Computed values

Compound; Space group; Case; Theory; ΔEf [eV/atom]; experimental value
TiTa2Sn; P4/nmm; -; r2SCAN meta-GGA; 0.0; -
CdInAlGeP4; Pc; -; HSE06 hybrid DFT; -0.3; -
LiInO2; Fd-3m; -; r²SCAN+rVV10; -2.0; -
Ti5Al11; C2/m; -; r2SCAN meta-GGA; -0.4; -
BaHfSi3O9; P6_3; -; r2SCAN meta-GGA; -3.3; -
B4C; Cm; -; r2SCAN meta-GGA; -0.1; B4C (R-3m): formation enthalpy -17.1 kcal/mol (298 K)
HfGeTe4; Cmc21; -; r²SCAN+rVV10; -0.5; -
HfAuAl; F-43m; -; r2SCAN meta-GGA; -0.6; -
Ta4SbS; Pmma; -; r2SCAN meta-GGA; -0.4; -
W6GaSi; Pmma; -; r2SCAN meta-GGA; 0.0; -
Fe16Ag2Ga5Te4; P4/mmm; -; r2SCAN meta-GGA; 0.1; -
α-Ag3VO4; -; -; HSE06 hybrid DFT; -1.2; -
Fe7Si; Pm-3; -; r2SCAN meta-GGA; 0.0; -
CdAl4B7; P-3m1; -; r2SCAN meta-GGA; 0.0; -
Mo3NH3; R-3m; no spin; r2SCAN meta-GGA; -0.1; -
CuMoO4; P42/m; -; r²SCAN+U; -1.5; CuMoO4 (P-1): formation enthalpy -225 kcal/mol (298 K)